DFT results

| Compound | Space group | System | Method | Remark | Result |
|---|---|---|---|---|---|
| Hf0.25Zr0.75O2 with the monoclinic P21/c structure, Y acceptors on 12.5% of the cation sublattice, O-site vacancies (3.12%) providing charge compensation | - | cell and ions relaxed to zero stress, single Zr21Hf7Y4O62 SQS cell | r2SCAN+rVV10 | - | mean static relative permittivity at constant strain 18.7; lowest principal clamped static permittivity ε^S 16.1; intermediate principal value of the clamped static dielectric tensor 19.2; greatest principal value of the static relative permittivity tensor at zero strain change 20.8 |
| bilayer of a-Al2O3 on top of a-InGaZn4O7 | - | model's only O atom bonded to two In and one Al in the amorphous InGaZn4O7 in a stack | PBEsol on HSE06 geometries | atoms' shifts narrowly missed their lab check; one small model of the interface | O 1s binding energy shift in the initial-state approximation, relative to the average binding energy in the interior of the amorphous InGaZn4O7 -0.54 eV |
| amorphous ternary oxide containing indium and gallium in a mole ratio of 1 to 1 | - | O atom (bonded to 4 In; 3.40 Å from the defect) at interstitial H (charge +1; as a hydroxyl; nearest metals Ga at 2.4 Å, In at 2.7 Å, Ga at 3.0 Å, Ga at 3.0 Å and In at 3.1 Å) | DFT (r2SCAN) | not checked against measurements; a learned potential made the glass; without the cell's charged background, about 0.2 eV higher per unit of positive charge; with the core hole its sign may differ | O 1s XPS binding energy shift (initial-state approximation) referenced to the mean of all O sites in the defect-free film -0.01 eV; initial-state contribution to the O 1s binding energy shift, referenced to the same atom with no defect present 0.25 eV |
| monoclinic InGaZnO4 | P2/m | pair made of substitutional Si on the Ga site and substitutional Si on the Ga site, Ga and Zn ordered in rows, charge +2, atom: Si with 4 O at 1.63 to 1.66 Å, part of the defect | r2SCAN ΔSCF | such values missed their lab check; the frozen core may make Si's shifts 10 to 20% too large | Si 2p core-level shift with respect to Si_Ga in the +1 charge state 0.18 eV; Si 2p initial-state CLS vs. Si_Ga (q = +1) 0.15 eV; final-state relaxation contribution to the Si 2p BE shift (reference: Si on the Ga sublattice at charge +1) 0.03 eV |
| interstitial H in amorphous In-Ga-Zn oxide (In:Ga:Zn = 1:3:2) | - | mean over sites | DD-PBE0 | a learned potential made the glass; not checked against measurements; some of its traps are shallow in r2SCAN, and may ionise in a larger cell | energy difference at charge -1 (hydroxyl next to two trapped electrons minus hydride) -0.33 eV |
| amorphous SiO2 surface bearing 4.1 OH groups per nm² | - | tetrakis(dimethylamido)zirconium adsorbed on a full inhibitor layer of (dimethylamino)trimethylsilane (bound by SiMe3(NMe2) + H* → SiC3H9* + C2H7N; 2.8 per nm²), less one molecule per cell,, 1.45 nm² supercell | ωB97M-V//r2SCAN+rVV10 | not checked against measurements; one patch of a glass that a learned potential made; the slab has a lower form | energy change on adsorption of the intact molecule (negative if bound) -0.85 eV |
| amorphous HfO2 surface bearing 6.7 OH groups per nm² | - | reaction O-[C3H9Si]* + Hf(NMe2)4 → O-Hf(NMe2)3* + [C3H9Si]NMe2 (Hf(NMe2)4 = tetrakis(dimethylamido)hafnium) at a full inhibitor layer of chlorotrimethylsilane (bound by SiMe3Cl + H* → SiC3H9* + HCl; 2.5 per nm²), 1.19 nm² supercell | r2SCAN+rVV10 | not checked against measurements; an unconfirmed saddle; one patch of a glass that a learned potential made; other bonds change too | E_TS relative to the separated reactants 0.83 eV; barrier height measured from the adsorbed state 1.74 eV |
| H-terminated Si(100)-(2×1) (one H per dimer atom) | - | O atom (in C3H6O2; bonded to C, and to Si of the surface) of reacted EtCOOH (inserted into a surface Si-Si bond), adsorption density 0.85 nm⁻² | r2SCAN on r2SCAN+rVV10 geometries | other products may be lower | initial-state Bader charge of O (no core hole) -1.41 e; Q_Bader of O (final state, incl. core-hole charge) -0.82 e; ΔN_Bader of the adsorbate (core-hole state minus ground state, overestimates charge transfer) 0.30 |